According to r2SCAN, Gd_Hf in orthorhombic HZO (HfZrO4) [Cmmm] has a number of unpaired electrons outside 4f shells in charge state 0 of 1 and a number of unpaired electrons outside 4f shells in charge state -1 of 0.0.
At the r²SCAN+rVV10 level, Er_Mo in 2H-molybdenum disulphide (remark: the spin is unsure) shows a number of unpaired electrons outside 4f shells in charge state 0 of 1, a number of unpaired electrons outside 4f shells in charge state -2 of 1 and a number of unpaired electrons outside 4f shells in charge state -3 of 0.0.
At the r2SCAN level, Mo_Dy in cubic dysprosia (Wyckoff 8a site, 6-fold coordinated by O, mean neighbour distance 2.28 Å) (remark: the spin is unsure) shows a number of unpaired electrons outside 4f shells in charge state +3 of 0.0, a number of unpaired electrons outside 4f shells in charge state +2 of 1, a number of unpaired electrons outside 4f shells in charge state +1 of 2, a number of unpaired electrons outside 4f shells in charge state 0 of 3 and a number of unpaired electrons outside 4f shells in charge state -1 of 2.